Computed values

Stillinger-Weber (force field) run on ordered Cd₀.₂₅Zn₀.₅Hg₀.₂₅Se₀.₅Te₀.₅ (space group Cmm2), [010]–[100] shear strain: +4.5% finished: energy relative to the unstrained cell = 3.426 meV/atom, shear stress = 0.869 GPa
MACE-MPA-0 (machine-learned potential) run on Ti2CN (space group Pmmn), -0.8% uniaxial strain along [100] finished: energy relative to the unstrained cell = 1.008 meV/atom, uniaxial stress, positive in tension = -4.106 GPa
PBEsol run on scandium gallium aluminum oxide (ScGaAl₂O₆) (space group R3), +0.5% [0001] uniaxial strain finished: energy relative to the unstrained cell = 0.161 meV/atom, uniaxial stress, positive in tension = 1.390 GPa
Stillinger-Weber (force field) run on Cd3Hg2Te5 (space group R3m), +2% biaxial strain in the (100) plane finished: energy relative to the unstrained cell = 6.115 meV/atom, mean in-plane stress, positive in tension = 1.416 GPa
Tersoff (force field) run on hexagonal-diamond Ge (space group P63/mmc), -2.4% biaxial strain in the (10-10) plane, other dimensions held finished: energy relative to the unstrained cell = 16.54 meV/atom, mean in-plane stress, positive in tension = -5.147 GPa
rigid-ion Morse (force field) run on ordered Mg₀.₂₅Zn₀.₇₅O (space group P3m1), (101̄0) plane strained biaxially by -0.75% finished: energy relative to the unstrained cell = 0.590 meV/atom, mean in-plane stress, positive in tension = -1.064 GPa
PBE run on cubic Li₂S, (110) plane strained biaxially by +3.6% finished: energy relative to the unstrained cell = 10.44 meV/atom, mean in-plane stress, positive in tension = 2.992 GPa
PET-OMat-S (machine-learned potential) run on In4AlP5 (space group R3m), -2.4% biaxial strain in the (10-10) plane finished: energy relative to the unstrained cell = 11.18 meV/atom, mean in-plane stress, positive in tension = -3.041 GPa
PET-MAD-S 1.6 (machine-learned potential) run on TaWS4, sheet, +4.5% biaxial strain in its plane finished: energy relative to the unstrained cell = 54.41 meV/atom, mean in-plane stress, positive in tension = 5.805 N/m
PET-OMAD-S (machine-learned potential) run on Sn2PO4Cl (space group Ama2), +1.6% biaxial strain in the (001) plane finished: energy relative to the unstrained cell = 2.221 meV/atom, mean in-plane stress, positive in tension = 1.259 GPa
PET-OMAD-S (machine-learned potential) run on ordered Sn₀.₅Ge₀.₅ (space group P3m1), (0001) plane strained biaxially by -1% finished: energy relative to the unstrained cell = 1.555 meV/atom, mean in-plane stress, positive in tension = -0.883 GPa
PET-MAD-S 1.6 (machine-learned potential) run on chromium molybdenum nitride (CrMoN₂) (space group P3̄m1), (0001) plane strained biaxially by +3% finished: energy relative to the unstrained cell = 22.85 meV/atom, mean in-plane stress, positive in tension = 12.88 GPa